First-principles data

[SevenNet-0 (machine-learned potential)] Ba2Rh2Zn [R-3m] (remark: doubtful: it relaxed to a cell whose proportions differ from the given one's by over 8%): energy of formation = -0.5 eV per atom
[MS1] Hg3Te2F2 [I213, no. 199]: energy of formation = -0.7 eV per atom
[PET-MAD-S 1.6 (machine-learned potential)] ZnHfN2 [P3m1, no. 156], +3% uniaxial strain along [0001]: energy relative to the unstrained cell = 11.52 meV/atom, uniaxial stress, positive in tension = 10.36 GPa
[PBEsol] cotunnite (lead chloride) [Pnma, no. 62]: elastic Debye temperature = 149.6 K [measured: Debye temperature 148.7 K (orthorhombic, 298 K, from elastic constants, from Hill average velocities, Brillouin scattering elastic constants)]